Simulation summary

compound & space group & method & result \\
\hline
CaPbHgO2Cl2 & Cm & AM05 & electron effective mass 0.65 m₀ \\
ZnVO3 & R-3 & r²SCAN & total magnetic moment per atom 0.2 μ_B/atom \\